DFT results

Crystal  Space group  Theory  Result  experiment
Ag2Ba  P6/mmm  LDA  density 7.24 g/cm³; states at Fermi level 0.35 per eV per atom  -
Ir6LaNd2  Imma  r²SCAN  density 15.53 g/cm³; energy above competing phases 2 meV/atom; states at Fermi level 0.36 per eV per atom  -
TaNi2Cu  C2/m  r²SCAN  density 11.97 g/cm³; energy above competing phases 20 meV/atom; cohesive energy 5.51 eV/atom; states at Fermi level 0.38 per eV per atom  -
AlFeLi2O4  C2221  r2SCAN+U  density 3.03 g/cm³; energy above competing phases 44 meV/atom  -
Hf3Ti5Zr  P-62m  LDA  density 8.77 g/cm³; energy above competing phases 15 meV/atom; states at Fermi level 0.83 per eV per atom  -
RbZn13  Fm-3c  r²SCAN  density 6.83 g/cm³; energy above competing phases -56 meV/atom; cohesive energy 1.50 eV/atom; states at Fermi level 0.14 per eV per atom  -
Ga10GeRu12Ta3  Cmmm  r²SCAN  density 11.45 g/cm³; energy above competing phases 24 meV/atom; states at Fermi level 0.21 per eV per atom  -
GaSnSbSiS6  P-1  optB86b-vdW  density 3.54 g/cm³; energy above competing phases 83 meV/atom  -
Cu5Sb4Te5  R3m  r²SCAN  density 6.17 g/cm³; energy above competing phases 25 meV/atom; cohesive energy 2.99 eV/atom; states at Fermi level 0.27 per eV per atom  -
O40PoSr15W8  P1  r²SCAN  density 6.74 g/cm³; energy above competing phases 48 meV/atom; cohesive energy 6.07 eV/atom  -
Na2MoO2F4·H2O  P212121  r2SCAN+rVV10  density 3.16 g/cm³; energy above competing phases 2 meV/atom; cohesive energy 4.42 eV/atom  -
Al3SbTe6  P-31c  r2SCAN+rVV10  density 3.83 g/cm³; energy above competing phases 41 meV/atom; cohesive energy 3.29 eV/atom  -
As4Hf5  Cmce  r²SCAN  density 11.62 g/cm³; cohesive energy 5.77 eV/atom; states at Fermi level 0.47 per eV per atom  -
Au7CsY2  R-3m  r²SCAN  density 10.07 g/cm³; energy above competing phases 251 meV/atom; cohesive energy 3.72 eV/atom; states at Fermi level 0.46 per eV per atom  -
CdMgSe2  I-42d  r2SCAN+rVV10  density 4.50 g/cm³; energy above competing phases 13 meV/atom; cohesive energy 3.22 eV/atom  -
MgO6PdPr2  P21/c  r²SCAN  density 6.94 g/cm³; energy above competing phases -70 meV/atom  -
Hf3N8Ta3  P-6  r²SCAN  density 10.14 g/cm³; energy above competing phases 211 meV/atom; cohesive energy 7.19 eV/atom; states at Fermi level 0.43 per eV per atom  -
Si11Tc6W42  Pmm2  r²SCAN  density 15.99 g/cm³; energy above competing phases 29 meV/atom; cohesive energy 7.31 eV/atom; states at Fermi level 0.29 per eV per atom  -
CuTe (copper monotelluride)  P-3m1  r²SCAN  density 6.58 g/cm³; energy above competing phases 30 meV/atom; cohesive energy 3.14 eV/atom; states at Fermi level 0.52 per eV per atom  CuTe (Pmmn): cohesive energy = 578 kJ/mol (heats of formation); CuTe (orthorhombic, Pmmn): density = 7.09 g/cm³ (298 K)
Y3Bi2Se  P-3m1  r2SCAN+rVV10  density 7.39 g/cm³; energy above competing phases 18 meV/atom; cohesive energy 4.89 eV/atom; states at Fermi level 0.28 per eV per atom  -
C3Hf2Zr  Immm  r²SCAN  density 10.56 g/cm³; energy above competing phases 4 meV/atom; cohesive energy 7.93 eV/atom; states at Fermi level 0.12 per eV per atom  -
CuO (cupric oxide)  P-1  r2SCAN+U+rVV10  density 6.74 g/cm³  CuO (tenorite, C2/c): density = 6.4 g/cm³
Cu2NS4  Pca21  r2SCAN+rVV10  density 3.80 g/cm³; energy above competing phases 23 meV/atom; cohesive energy 3.79 eV/atom; states at Fermi level 0.47 per eV per atom  -
Ta2N (ditantalum nitride)  P-3m1  r²SCAN  density 15.58 g/cm³; energy above competing phases 122 meV/atom; cohesive energy 7.81 eV/atom; states at Fermi level 0.37 per eV per atom  Ta2N (P63/mmc): cohesive energy = 7.98 eV per atom (atomization enthalpy at 298 K, thermochemical cycle); Ta2N (hexagonal): density = 15.8 g/cm³
NiPt2Si3  Pnma  r²SCAN  density 10.55 g/cm³; energy above competing phases 10 meV/atom; cohesive energy 5.62 eV/atom; states at Fermi level 0.23 per eV per atom  -
Zr4Nb4Si8Sb4Se3S  P4mm  r²SCAN  density 6.50 g/cm³; cohesive energy 5.28 eV/atom; states at Fermi level 0.163 per eV per atom  -
Nb2Ge  Pnma  r²SCAN  density 8.36 g/cm³; energy above competing phases -16 meV/atom; cohesive energy 6.09 eV/atom; states at Fermi level 0.37 per eV per atom  -
Na2Rb  Fd-3m  r²SCAN  density 1.36 g/cm³; energy above competing phases 4 meV/atom; cohesive energy 0.96 eV/atom; states at Fermi level 0.57 per eV per atom  -
GeH2ISi4  C2/m  r2SCAN+rVV10  density 3.03 g/cm³; energy above competing phases 46 meV/atom; cohesive energy 3.71 eV/atom  -
CsLiO  R-3m  optB86b-vdW  density 4.42 g/cm³; energy above competing phases 134 meV/atom  -
Ag2HgS4Si  I-42m  r²SCAN  density 5.31 g/cm³; energy above competing phases 11 meV/atom; cohesive energy 3.24 eV/atom  -
PdSe (palladium(II) selenide)  P42/m  r2SCAN+rVV10  density 7.78 g/cm³; energy above competing phases -15 meV/atom; cohesive energy 3.95 eV/atom; states at Fermi level 0.05 per eV per atom  density = 7.8 g/cm³